diffusion of the O interstitial or interstitialcy along the Σ5 (310)[001] symmetric tilt grain boundary in rock-salt TiN | DFT (PBEsol) (remark: not checked against measurements) | E_segr vs the same defect in bulk TiN (<0 = bound): -4.61 eV